According to PBEsol, Pt3TeSe3S2 (R3) has a mixing enthalpy with respect to R3 Pt3Se4S2 and R3 Pt3Te4S2 of 5.194 meV per atom.